[RPBE ΔSCF on r2SCAN+rVV10 geometries] adsorbate-free W (110) facet, C atom (bonded to 2 H, C and Ru, and to 2 W of the surface) of intact adsorbed (2,4-dimethylpentadienyl)(ethylcyclopentadienyl)ruthenium, adsorbed at a surface density of 0.88 × 10¹⁴ per cm² (remark: its lab check passed, but had no case like this; partly dissociated, with a bond stretched by over 18%): C 1s binding energy (referenced to the Fermi level, calibrated to one measured line) = 284.64 eV
[LAK on r2SCAN geometries] non-crystalline Ga-Zn oxide of metal composition Ga:Zn = 2:1, O atom (bonded to 2 Ga; to 2 Ga and 1 Zn without the defect; 2.49 Å from the defect) at an O vacancy holding two H (charge +2; as one H on metal and a hydroxyl; the missing O was bonded to 3 Ga; nearest metals Ga at 1.6 Å, Ga at 2.0 Å, Ga at 2.7 Å, Ga at 3.4 Å and Ga at 3.4 Å) (remark: such values missed their lab check; a learned potential made the glass; includes a lasting rearrangement of the glass): C_Q (e²qQ/h) of ¹⁷O = -5.64 MHz
[HSE] O vacancy with added F near the interface of SiO2 on the polar faces of GaN, depth 0.7 Å in a-SiO2 from interface 1 with the Ga face (0001) of GaN (remark: one site in one model; not checked against measurements): energy required to remove the F atom to a free neutral atom at fixed defect charge +1 = 6.62 eV, energy required to remove the F atom to a free neutral atom at fixed defect charge 0 = 5.21 eV, energy required to remove the F atom to a free neutral atom at fixed defect charge -1 = 5.05 eV, binding energy relative to an isolated F atom (positive if bound) with the Fermi level at the valence band maximum of GaN = 4.60 eV, E_bind(F) (isolated-atom reference, exothermic positive, EF at midgap of GaN) = 6.20 eV, BE w.r.t. free F atom (positive = bound, EF at GaN CB edge) = 5.21 eV
[transition-state theory on ωB97M-V//r2SCAN+rVV10] amorphous Si3N4 with 4.3 NH2 and 4.3 NH per nm², reaction [C2H3O2]* + RuCpEt(CO)2 → [C2H3O2]Ru(C5H5)Et(CO)* + CO (RuCpEt(CO)2 = dicarbonyl(cyclopentadienyl)(ethyl)ruthenium) at a full inhibitor layer of acetic acid (bound by AcOH + NH2* → C2H3O2* + NH3; 4.3 per nm²), 1.16 nm² cell, gas at 10 Pa (remark: not checked against measurements; from a constrained structure, not a true saddle; its edge-sharing tetrahedra may be unusually reactive; one patch of a glass that a learned potential made; the separated products may be too high; the slab has a lower form; with estimated vibrations): log10 of the site-normalized net reaction rate in s⁻¹ at 150 °C, with competing channels neglected = -20.2, log10 of the site-normalized net reaction rate in s⁻¹ at 250 °C, with competing channels neglected = -17.0, log10 of the site-normalized net reaction rate in s⁻¹ at 350 °C, with competing channels neglected = -14.9
[RPBE-D3//r2SCAN+rVV10] Zr(OEt)4 adsorbed on hydroxylated α-Al2O3(0001), with 15.3 bridging OH per nm², not dissociated, surface concentration 0.73E14 cm-2 (remark: not checked against measurements; counts from the monomer, though the vapour can be largely dimers): adsorption energy, defined as E(adsorbate/surface) − E(surface) − E(free adsorbate) = -1.85 eV
[ωB97M-V//PBE0-D3(BJ)] the gas-phase reaction RhCl(PF3)2 + SiH4 → RhH(PF3)2 + SiH3Cl (remark: not checked against measurements): ΔH_rxn at 298 K = 4.8 kJ mol⁻¹, ΔG_rxn at 298 K and 1 bar = -1 kJ mol⁻¹, ΔG_rxn at 500 K and 1 bar = -6 kJ mol⁻¹, ΔG_rxn at 700 K and 1 bar = -12 kJ mol⁻¹
[optB88-vdW//rev-vdW-DF2] the reaction BBB* → B2* + B* on Al/Rh-terminated RhAl(110) (remark: not checked against measurements): surface reaction energy ΔE, each adsorbate in its own cell = 0.54 eV
[LC-ωPBE-D3(BJ)/SMD//B3LYP-D4] Ge-Si bond breaking by F⁻(aq) in SiGe modeled as a Ge(SiH3)3-SiH3 cluster, reactants plus 3 explicit H2O, etchant conc. 1 M, direct non-adduct route (remark: this method missed its lab check; the change with temperature is unreliable; ωB97M-V's barriers for Ge and SiGe are far above those from measured etch rates): log10 of the pseudo-first-order Eyring rate constant per bond in s⁻¹ at 80 °C and 1 mol/L etchant = -18.1
[r2SCAN+rVV10] 180° domain wall on the (21-30) plane in wurtzite SiC, IDB* inversion domain boundary, kinks every 2½ unit cells, wall step by motion of these kinks (remark: not checked against measurements; small changes of the gap are unreliable): calculated band gap (of a single domain, on the supercell's k-mesh) = 2.66 eV, calculated band gap (with the walls, on the supercell's k-mesh) = 2.73 eV, ΔE_VBM relative to a single domain = 0.02 eV, change in conduction band minimum from the single-domain value = 0.08 eV
[LAK on r2SCAN geometries] non-crystalline In-Ga oxide of metal composition In:Ga = 2:1, Ga atom (bonded to 5 O; 3.06 Å from the defect) at an O vacancy holding one H (charge +1; as H on metal; the missing O was bonded to 2 In and 1 Ga; nearest metals In at 2.0 Å, In at 2.1 Å, Ga at 2.8 Å, In at 3.1 Å and Ga at 3.2 Å) (remark: such values missed their lab check; a learned potential made the glass; includes a lasting rearrangement of the glass): ⁷¹Ga C_Q = -8.2 MHz
[CCSD(T)//ωB97X-D3(BJ)] reaction LuOCl(g) + e⁻ → LuCl⁻(g) + O(g) (remark: not checked against measurements): thermochemical threshold at 0 K = 5.06 eV
[PBEsol on r2SCAN geometries] hexagonal AlNTi2 (#194), Al vacancy (V_{Al}) diffusion, self-diffusion (remark: the same calculation in r2SCAN missed its lab check; diffusion in real samples may be far faster): diffusion activation energy at the equilibrium vacancy concentration, bulk Al reference = 3.92 eV
[ωB97X-D3(BJ)] gaseous In(CF3)2, name: bis(trifluoromethyl)indium: zero point energy (ZPE) = 0.700 eV
[r2SCAN+rVV10//rev-vdW-DF2] H2* + O* → OH* + H* over Ru(10-15) at an O precoverage of 8.9 per nm², 1.35 nm² surface supercell (remark: not checked against measurements; the layer rearranges into a higher form than its reference, and a lower one may exist; the search may have missed a lower arrangement of the layer): surface reaction energy ΔE, each adsorbate in its own cell = -0.86 eV
[PBEsol (partly with r2SCAN force constants) + T-matrix and Boltzmann transport] cubic C (#227), F substitutional, neutral charge state, 1 unpaired electron, defect concentration 1 × 10²⁰ cm⁻³ (remark: the same calculation in r2SCAN missed its lab check; leaves out scattering by the defect's spin or reorientation; from a small supercell, whose images affect the defect strongly): average phonon-defect scattering rate at 4 THz due to the mass difference only = 0.016 ns⁻¹, average phonon-defect scattering rate at 6 THz due to the mass difference only = 0.088 ns⁻¹, average phonon-defect scattering rate at 8 THz due to the mass difference only = 0.32 ns⁻¹, average phonon-defect scattering rate at 12 THz due to the mass difference only = 2.6 ns⁻¹, average phonon-defect scattering rate at 16 THz due to the mass difference only = 17 ns⁻¹, average phonon-defect scattering rate at 24 THz due to the mass difference only = 24 ns⁻¹
[CCSD(T)//ωB97X-D3(BJ)] gas-phase dissociative electron attachment e⁻ + ZrMe2 → ZrMe + CH3⁻ (remark: not checked against measurements; a ground state's spin is unsure; spin-contaminated): thermochemical threshold at 0 K = 2.79 eV
[harmonic transition-state theory on optB88-vdW//rev-vdW-DF2] surface reaction BOC(CH3)(CHC(CH3)(O))(ads) → acac(ads) + B(ads) on Ir(111), acac: acetylacetonate (remark: the same calculation in rev-vdW-DF2 missed its lab check on barriers): log10(kf/s⁻¹) at 200 °C = -3.7, log10(kf/s⁻¹) at 300 °C = -0.6, log10(kf/s⁻¹) at 400 °C = 1.6, log10 of the reverse rate constant in s⁻¹ at 300 °C, per site at unit coverages = 7.9
[LAK on r2SCAN geometries] amorphous multicomponent oxide with In, Ga and Zn cations in a mole ratio of 1:1:4, In atom (with a share of the trapped electrons; neighbours O at 2.05, 2.06 and 2.08 Å; nearest metal In at 2.66 Å; 2.49 Å from the defect) at interstitial H (charge -1; as a hydroxyl; nearest metals Zn at 2.2 Å, Zn at 2.3 Å, In at 2.5 Å, Zn at 2.7 Å and Zn at 2.9 Å) (remark: such values missed their lab check, which had only other elements; a learned potential made the glass; metals trap two of the electrons, and in HSE06 such forms are almost never as stable as charge +1; includes a lasting rearrangement of the glass): ¹¹⁵In NQCC (C_Q) = -205 MHz, quadrupolar asymmetry = 0.31
[r²SCAN] amorphous multicomponent oxide with In, Ga and Zn cations in a mole ratio of 4:2:3, O atom (bonded to 3 In and 1 Zn; 3.03 Å from the defect) at an O vacancy holding one H (charge +1; as H on metal; the missing O was bonded to 1 In, 1 Ga and 2 Zn; nearest metals Zn at 1.9 Å, Zn at 2.0 Å, Ga at 2.9 Å, Ga at 3.0 Å and In at 3.7 Å) (remark: not checked against measurements; a learned potential made the glass; includes a lasting rearrangement of the glass; without the cell's charged background, about 0.2 eV higher per unit of positive charge; with the core hole its sign may differ): initial-state O 1s binding energy relative to the average for oxygen in the defect-free film = 0.27 eV, initial-state ΔBE(O 1s) vs. the same atom without the defect = 0.11 eV
[r2SCAN+rVV10] hydroxylated m-ZrO2(-111) surface (4.5 bridging OH/nm²), tricarbonyl(trimethylenemethane)ruthenium adsorbed on a full inhibitor layer of acetic acid (bound by AcOH + OH* → C2H3O2* + H2O; 4.5 per nm²), 1.33 nm² surface unit cell (remark: not checked against measurements): adsorption energy for molecular (undissociated) adsorption, negative if favorable = -0.76 eV
[rev-vdW-DF2] Ni(tmeda)(C2H4)Cl adsorbed on Ni(111), tmeda: tetramethylethylenediamine (remark: some starts fell apart, so it may be short-lived): d_min(Ni_ads-Ni_surf) = 2.33 Å, smallest bond length between C of the adsorbate and Ni of the surface = 2.03 Å, smallest bond length between Cl of the adsorbate and Ni of the surface = 2.29 Å, Ni–C bond distance in the adsorbate = 2.06 Å, longest C-C bond length in the adsorbate = 1.53 Å, Ni–N bond distance in the adsorbate = 2.13 Å
[LAK on r2SCAN geometries] a-InGaZnO4 obtained at a quenching rate of 270 K ps⁻¹, O atom (bonded to 2 In, 1 Ga and 1 Zn; 2.93 Å from the defect) at an O vacancy holding one H (charge -1; as H on metal; the missing O was bonded to 2 In and 2 Zn; nearest metals Zn at 1.8 Å, In at 2.1 Å, Zn at 2.1 Å, In at 2.4 Å and Ga at 3.3 Å) (remark: such values missed their lab check; a learned potential made the glass; it may ionize in a larger cell; metals trap two of the electrons, and in HSE06 such forms are almost never as stable as charge +1): C_Q (e²qQ/h) of ¹⁷O = -1.89 MHz
[HSE06-D3(BJ)//r2SCAN+rVV10] a-WO3 surface (4.1 OH nm⁻²) representing the native oxide of tungsten, reaction [C5H13O2Si]* + Ru(tmm)(CO)3 → [C5H13O2Si]Ru(tmm)(CO)2* + CO (Ru(tmm)(CO)3 = tricarbonyl(trimethylenemethane)ruthenium) at a full inhibitor layer of trimethoxy(propyl)silane (bound by Si(nPr)(OMe)3 + H* → SiC5H13O2* + CH4O; 2.0 per nm²), less one molecule per cell,, 1.46 nm² surface unit cell (remark: not checked against measurements; an unconfirmed saddle; one patch of a glass that a learned potential made): transition-state energy referenced to the reactants at infinite separation = 1.12 eV, activation barrier relative to the adsorbed state = 2.00 eV
[DD-PBE0] N_O defect in a-Ga-Zn-O (Ga/Zn = 1/5), at the oxygen site bound to zinc at 1.88 and 1.90 Å and to gallium at 1.98 Å before defect formation (remark: a learned potential made the glass; not checked against measurements, and a related check on crystals missed; one site in one model; includes a lasting rearrangement of the glass): (+/-) CTL below the CBM = 1.04 eV, (+/-) CTL above the VBM = 2.59 eV